{"compound": "Cs2NiCoO4", "space_group": "Cmc21", "method": "r2SCAN+U", "total magnetic moment per atom [μ_B/atom]": 0.0}
{"compound": "Ca2Pt9B4", "space_group": "No. 187", "method": "r2SCAN", "total magnetic moment per atom [μ_B/atom]": 0.0}